Simulation summary

sinoite (disilicon dinitride oxide), interstitial cobalt (Co(i)) diffusion, path: the lowest for long-range travel along one line, charge 0 by DFT-r2SCAN (remark: a rival form or path lies close; the supercell may bias an open shell's anisotropy; not checked against measurements) → slope of the migration barrier with tensile biaxial strain in the (001) plane 5 meV/%, slope of the migration barrier with tensile strain under uniaxial stress along [100] -13 meV/%
cubic yttria, interstitial iron (Fe(i)) diffusion, path: the lowest for long-range travel, charge +3 by DFT-r2SCAN (remark: the supercell may bias an open shell's anisotropy; not checked against measurements) → slope of the migration barrier with tensile biaxial strain in the (001) plane (minimum over orientations) -18 meV/%, slope of the migration barrier with tensile biaxial strain in the (001) plane (maximum over orientations) 50 meV/%, slope of the migration barrier with tensile strain under uniaxial stress along [110] (minimum over orientations) -53 meV/%, slope of the migration barrier with tensile strain under uniaxial stress along [110] (maximum over orientations) 74 meV/%
HfSiO4 [I41/amd], Ru migration by the interstitial mechanism, path: the lowest for long-range travel along one line, charge +1 by DFT-HSE06 (remark: a change of spin could lower the barrier; the supercell may bias an open shell's anisotropy; not checked against measurements) → slope of the migration barrier with tensile biaxial strain in the (001) plane -94 meV/%, slope of the migration barrier with tensile strain under uniaxial stress along [100] -45 meV/%
rutile germania, interstitial vanadium diffusion, path: the lowest for long-range travel along one line, charge +3 by DFT-PBEsol (remark: the supercell may bias an open shell's anisotropy; not checked against measurements) → slope of the migration barrier with tensile biaxial strain in the (001) plane -58 meV/%, slope of the migration barrier with tensile strain under uniaxial stress along [100] -14 meV/%
wurtzite BeO [P63mc], Cr migration by the interstitial mechanism, path: the lowest for long-range travel, charge 0 by DFT-PBEsol (remark: the supercell may bias an open shell's anisotropy; not checked against measurements) → slope of the migration barrier with tensile biaxial strain in the (001) plane -222 meV/%, slope of the migration barrier with tensile strain under uniaxial stress along [100] (minimum over orientations) -142 meV/%, slope of the migration barrier with tensile strain under uniaxial stress along [100] (maximum over orientations) 35 meV/%